compound & symmetry & functional & calculated density [g cm⁻³] & formation energy with respect to competing phases [meV/atom] & cohesive energy [eV per atom] \\
\hline
GeSeS3 & C2/c & r2SCAN+rVV10 & 3.25 & 44 & 3.39 \\